Calculations on a neutral Ga vacancy (VGa) in TlSe-type In$_{0.5}$Ga$_{0.5}$Se (32-atom supercell) with DFT-r2SCAN yield a mean outward shift of the defect site's first shell of neighbours of 0.123 Å and a largest shift of a host atom of 0.195 Å.
Calculations on a neutral Ag vacancy (VAg) (next to 8 Ag and 4 Cu) in Ag$_4$Cu (I4/mmm) (25-atom supercell) with DFT-r2SCAN yield a density of states within about 0.4 eV of the Fermi level of 0.263 states/eV per atom.
Calculations on the (110) surface of Nb8W2Mo (C2/m) (8.5 Å film) with MS0 yield a work function of 3.83 eV.
With rSCAN, we obtain for neutral Sn on the Si site (SnSi) (site 7 of 7) in Sn$_8$Si$_7$C (P1) (32-atom supercell) a density of states within about 0.4 eV of the Fermi level of 0.133 states/eV per atom.